First-principles data

* decomposition of surface-bound RuCl2(CO)3 to surface-bound RuCl(CO)3 and Cl on Ru(0001) with 7.9 coadsorbed O atoms per nm², surface cell area 1.02 nm²: r2SCAN+rVV10//rev-vdW-DF2 (remark: the same calculation in rev-vdW-DF2 missed its lab check on clean surfaces' barriers; the barrier may be too high, as the path starts above the reactants' lowest state) energy barrier for the surface reaction from the adsorbed initial state 0.82 eV, transition-state energy referenced to the vapor-phase reactant -2.57 eV, change in transition-state energy from the clean surface, with both energies relative to the gas 2.78 eV
* beta-silicon nitride, pair made of substitutional Mg on the Si site and substitutional Ti on the Si site, charge -1, C1 symmetry, local vibrational mode: the 2nd highest of 4, mostly of atoms other than the defect's Mg: DFT (r2SCAN) (remark: may lie within the host's longitudinal optical band) mode frequency (harmonic) 1143 cm⁻¹
* nitrided SiO2 film on the polar 4H-SiC surfaces, Si atom (bonded to 1 H at 1.74 Å and 4 C at 1.90 to 1.98 Å; bonded to the added H; 3.2 Å into the 4H-SiC from the interface at the Si face (0001) of 4H-SiC) at interstitial H (charge -1; 2.5 Å into the 4H-SiC from the interface at the Si face (0001) of 4H-SiC) in a stack: HSE06 ΔSCF (remark: atoms' shifts narrowly missed their lab check; one small model of the interface; the frozen core made Si's shifts 12% too large in test molecules) shift in the silicon 2p core-electron binding energy from its mean inside the pristine 4H-SiC -0.46 eV
* surface reaction RuF5* → RuF4* + F* on the (110) face of CsCl-type RuSi with mixed Ru–Si termination and 16.5 preadsorbed Ru per nm², surface cell area 0.97 nm²: harmonic transition-state theory on rev-vdW-DF2 (remark: this method missed its lab check on clean surfaces' barriers; the program warned about an electronic state; it may split as it lands; may be too fast, as any rise to the separated fragments isn't counted) log10(k1/s⁻¹), forward step, T = 200 °C 9.4, log10(k1/s⁻¹), forward step, T = 300 °C 10.1, log10(k1/s⁻¹), forward step, T = 400 °C 10.7
* clean tetragonal SrTiO3(001) with TiO2 as the outermost layer, etch step ClF3(g) → Cl (on 2 O) + 3 F (each on 1 Ti) (ClF3 breaking its Cl-F bond), 1.21 nm² surface cell: transition-state theory on RPBE//r2SCAN+rVV10 (remark: not checked against measurements; a lower path may exist) log10 of the kinetic constant in s⁻¹ for the adsorbed molecule passing over the barrier at 25 °C 10.5, log10 of the kinetic constant in s⁻¹ for the adsorbed molecule passing over the barrier at 250 °C 11.3, log10 of the kinetic constant in s⁻¹ for the adsorbed molecule passing over the barrier at 600 °C 11.7
* clean RuAl(110) surface, ordered monolayer of the alkyne C6H10 (R-C≡CH → RCC* + ½ H2, R = butyl), packing density 3.19 molecules/nm², 2 per supercell: optB88-vdW on rev-vdW-DF2 geometries (remark: not checked against measurements; r2SCAN+rVV10's magnetism here may be an artefact) reaction energy per molecule relative to the uncoated surface and gas-phase molecules (negative = favorable) -2.38 eV
* adatom of vanadium on free-standing monolayer 2H-MoS2: rev-vdW-DF2 (remark: such values missed their lab check) ε(+1/+2) − Ev -0.48 eV, Ec − ε(+1/+2) 2.21 eV, ε(+2/+1) − E_vac -6.64 eV, ε(0/+1) − Ev 0.68 eV, Ec − ε(0/+1) 1.05 eV, ε(+1/0) − E_vac -5.48 eV
* the aqueous cleavage of the Ge-Si bond of Ge(OH)2-Si on an edge of a ten-atom cage cut from silicon and capped with H, as on a (100) face, with Si elsewhere (a cluster model of SiGe) by HF2⁻, 3 further explicit waters, etchant at 1 mol/L, associative path: r2SCAN-D4/SMD//B3LYP-D4 (remark: this method missed its lab check; the change with temperature is unreliable; ωB97M-V's barriers for Ge and SiGe are far above those from measured etch rates) log10 of the pseudo-first-order Eyring rate constant per bond in s⁻¹ at 80 °C and 1 mol/L etchant -3.5